Simulation summary

| Formula | Symmetry | Theory | Nearest-neighbour spacing d(B–B) [angstrom] | Nearest-neighbour bond length d(Cr–B) [angstrom] | Nearest-neighbour bond length d(Sm–B) [angstrom] |
|---|---|---|---|---|---|
| SmCr2B6 | No. 71 | r2SCAN | 1.75 | 2.13 | 2.83 |